DFT results

With r²SCAN, we obtain for Sn on Si's site next to Te on Si's site in diamond cubic Si (Fd-3m) a (2+/+) thermodynamic transition level above the valence band edge of 0.44 eV and a (+/0) thermodynamic transition level above the valence band edge of 0.70 eV.
With DD-RSH-CAM, we obtain for V_N in C12H10CdN2O8 (P2/c, #13) a (+/0) thermodynamic transition level above the valence band edge of 2.92 eV, a (+/0) thermodynamic transition level below the conduction band edge of 2.33 eV, a (0/-) thermodynamic transition level above the valence band edge of 4.20 eV and a (0/-) thermodynamic transition level below the conduction band edge of 1.05 eV.
Calculations on V_O in Te2SO7 (Pmn2_1, #31) (2a site at (0, 0.06, 0.91)) with r2SCAN+rVV10 with HSE06 band edges (remark: further charges may be stable; The perfect crystal gains by a distortion that a defect or a carrier set off in another calculation, so it is probably unstable at 0 K, and these numbers are for the undistorted form) yield a zero-phonon line (ZPL) for electron capture at q = +2 of 2.43 eV, a relaxation energy for electron capture in charge state +2 of 1.57 eV, an average vibrational quantum for electron capture by a centre of charge +2 of 42 meV, a HR factor S, lower limit (e⁻ capture, charge state +2) of 37.3, a classical electron capture barrier for charge state +2 of 0.12 eV and a peak photon energy emitted if electron capture by the +2 charge state is radiative of 0.87 eV.
With r2SCAN with HSE06 band edges, we obtain for Zr_Ga in zinc-blende GaAs (F-43m, #216) a zero-phonon line (ZPL) for hole capture at q = 0 of 1.05 eV, a relaxation energy E_rel (hole capture, initial charge 0) of 0.10 eV, a peak emission energy Eem for hole capture at charge 0 (if radiative) of 0.95 eV and a free-to-bound emission linewidth at room temperature (hole capture in charge state 0) of 0.17 eV.